Computed values

r²SCAN gives an O atom (bonded to 2 In and 1 Zn; 2.95 Å from the defect) at an O vacancy holding one H (charge +1; as H on metal; the missing O was bonded to 1 In, 1 Ga and 2 Zn; nearest metals Ga at 2.0 Å, Zn at 2.2 Å, Zn at 2.4 Å, In at 3.0 Å and Ga at 3.1 Å) in amorphous InGaZnO4 (remark: such values missed their lab check; a learned potential made the glass) a ¹⁷O C_Q of 5.25 MHz and an EFG asymmetry parameter η of 0.86.